Compound & Symmetry & System & Method & Remark & Result \\
\hline
Zr6Si2O15F & Cm & far pair & optB88-vdW & doubtful: it includes the strain energy of another functional's geometry & interaction energy of the pair (negative for attraction) -0.883 eV \\
Ni4CuSn & C2/m & (110) surface, 13.0 Å film & vdW-DF & - & density of states within about 0.2 eV of the Fermi level 1.123 states/eV per atom \\